Computed values

According to HSE06 + spin-orbit coupling, the interface of ZnSe with GaAs₁₋ₓPₓ (x = 0.4375), coherently strained to (110)-oriented ZnSe has a hole barrier from the first layer into the second of -0.795 eV, a calculated first layer's gap of 2.323 eV and a calculated second layer's gap of 1.607 eV.